DFT results

r2SCAN+rVV10 run on trigonal Sc₆Ga₂O [P-3m1] finished: B_0 = 87 GPa